Within r²SCAN+rVV10, C₁₆H₁₂CdN₁₀S₂ (#2) is found to have a minimum C–H interatomic distance of 1.08 angstrom, a minimum C–N interatomic distance of 1.17 angstrom, a minimum C–S interatomic distance of 1.63 angstrom and a minimum Cd–N interatomic distance of 2.26 angstrom.
Sc₂Co₃In₉ (#63) was studied in DFT-r2SCAN, where its minimum Co–In interatomic distance equals 2.61 angstrom and its minimum Sc–In interatomic distance equals 3.04 angstrom.
Within r²SCAN+rVV10, SiOF₂ (#52) is found to have a minimum Si–F interatomic distance of 1.57 angstrom and a minimum Si–O interatomic distance of 1.61 angstrom.
Within r²SCAN+rVV10, La₃MgGaSe₇ (#173) is found to have a minimum Ga–Se interatomic distance of 2.37 angstrom, a minimum Mg–Se interatomic distance of 2.71 angstrom and a minimum La–Se interatomic distance of 2.98 angstrom.
Ba₄Pt₃O₉ (#1) was studied in DFT-r2SCAN, where its minimum Pt–O interatomic distance equals 1.97 angstrom and its minimum Ba–O interatomic distance equals 2.58 angstrom.
Sr6FeRu2O12 (C2/m) was studied in r²SCAN+U, where its minimum Ru–O interatomic distance equals 1.94 angstrom, its minimum Fe–O interatomic distance equals 1.99 angstrom and its minimum Sr–O interatomic distance equals 2.42 angstrom.
Mn₂Ni₅Zn₂ (#12) was studied in DFT-r2SCAN, where its first-neighbor distance r(Ni–Ni) equals 2.44 angstrom, its minimum Ni–Zn interatomic distance equals 2.45 angstrom and its minimum Mn–Ni interatomic distance equals 2.48 angstrom.
EuScIn₆ (#123) was studied in DFT-r2SCAN, where its first-neighbor distance r(In–In) equals 3.18 angstrom, its minimum Sc–In interatomic distance equals 3.18 angstrom and its minimum Eu–In interatomic distance equals 3.25 angstrom.
NaLi2IrCl8 (P-1) was studied in r²SCAN+rVV10, where its minimum Ir–Cl interatomic distance equals 2.28 angstrom, its minimum Li–Cl interatomic distance equals 2.30 angstrom and its minimum Na–Cl interatomic distance equals 2.65 angstrom.
ScCoGe (#129) was studied in DFT-r2SCAN, where its minimum Co–Ge interatomic distance equals 2.42 angstrom and its minimum Sc–Co interatomic distance equals 2.75 angstrom.
Within DFT-r2SCAN, PdAlIrO₆ (#163) is found to have a minimum Al–O interatomic distance of 1.88 angstrom, a minimum Ir–O interatomic distance of 1.94 angstrom and a minimum Pd–O interatomic distance of 2.05 angstrom.
Within DFT-r2SCAN, TaBe12 (I4/mmm) is found to have a first-neighbor distance r(Be–Be) of 2.10 angstrom and a minimum Ta–Be interatomic distance of 2.57 angstrom.